With hybrid DFT (HSE06), we obtain for the oxygen-magnesium pair (O_C–Mg_C) in carbon (C) [Fd3̄m, No. 227] (charge +2, spin 1, about C3v symmetry, nucleus: C with 4 C at 1.52 to 1.55 Å, 2.32 Å from the atom with the most spin, mean of 3 alike) a principal ¹³C hyperfine coupling constant of smallest magnitude of 9.44 MHz, an intermediate-magnitude principal value of the ¹³C hyperfine tensor of 9.58 MHz, a ¹³C hyperfine tensor eigenvalue with the largest absolute value of 17.3 MHz and a core-polarization correction to the ¹³C Fermi-contact hyperfine coupling of -2.50 MHz.

Calculations on silicon-site platinum in beta-silicon carbide (3C polytype, charge +1, spin 1/2, about C1 symmetry, nucleus: C with 3 Si at 1.86 to 1.91 Å and 1 Pt at 2.02 Å, 2.02 Å from the atom with the most spin) with hybrid DFT (HSE06) yield a principal ¹³C hyperfine coupling constant of smallest magnitude of 0.07 MHz, an intermediate-magnitude principal value of the ¹³C hyperfine tensor of 1.80 MHz, a ¹³C hyperfine tensor eigenvalue with the largest absolute value of 37.6 MHz and a core-polarization correction to the ¹³C Fermi-contact hyperfine coupling of -12.7 MHz.